DFT results

With MACE-MPA-0 (machine-learned potential), we obtain for cubic MnRuRhGe (#216) an atomic volume of 13.9 Å^3/atom.